Compound & Symmetry & System & Functional & Remark & Distance from the Se atom to its nearest neighbour, O (charge +6) [Å] & Displacement of the Se atom from the lattice site (charge +6) [Å] & Distance from the Se atom to its nearest neighbour, Ta (charge 0) [Å] & Displacement of the Se atom from the lattice site (charge 0) [Å] \\
\hline
Aurivillius-phase SrBi2Ta2O9 & Cmc21 & Se on O's site, on the 8b site with 1 Ta neighbours at a mean 1.89 Å & HSE06 hybrid DFT & this charge state isn't settled & 1.71 & 1.36 & 2.48 & 0.69 \\